First-principles data

At the r2SCAN+rVV10 level, MgPTe$_3$ [R-3] shows a layer height h from lowest to highest nucleus of 3.69 Å, a single-layer strain on separation from the parent crystal of -0.2 %, a stacking period per layer in the parent crystal of 7.12 Å and a min. interlayer contact length of 4.11 Å. At the r2SCAN+rVV10 level, GeSb$_2$Te$_4$ (GST-124) [R3m] shows a layer height h from lowest to highest nucleus of 11.05 Å, a single-layer strain on separation from the parent crystal of 0.0 %, a stacking period per layer in the parent crystal of 14.26 Å and a min. interlayer contact length of 4.03 Å. According to r2SCAN+rVV10, C4H3N3O4Zn [Pca21] has a layer height h from lowest to highest nucleus of 7.20 Å, a stacking period per layer in the parent crystal of 6.99 Å and a min. interlayer contact length of 2.45 Å. At the r2SCAN+rVV10 level, NpO2Br [P21/m] shows a layer height h from lowest to highest nucleus of 7.49 Å, a single-layer strain on separation from the parent crystal of 0.0 %, a stacking period per layer in the parent crystal of 10.08 Å and a min. interlayer contact length of 3.84 Å. According to r2SCAN+rVV10, C$_{10}$H$_8$Br$_2$CdN$_2$ [Pban] has a layer height h from lowest to highest nucleus of 4.10 Å, a stacking period per layer in the parent crystal of 6.24 Å and a min. interlayer contact length of 2.68 Å. At the r2SCAN+rVV10 level, Nb$_2$PdS$_4$Se$_2$ [C2/m] shows a layer height h from lowest to highest nucleus of 3.54 Å, a stacking period per layer in the parent crystal of 5.98 Å and a min. interlayer contact length of 3.47 Å. At the r2SCAN+rVV10 level, Li$_2$C$_6$H$_4$O$_8$S$_2$·2H$_2$O [P-1] shows a layer height h from lowest to highest nucleus of 6.29 Å, a stacking period per layer in the parent crystal of 6.90 Å and a min. interlayer contact length of 1.73 Å. At the r2SCAN+rVV10 level, GaSe$_2$ [P-1] shows a layer height h from lowest to highest nucleus of 3.20 Å, a stacking period per layer in the parent crystal of 5.48 Å and a min. interlayer contact length of 3.53 Å.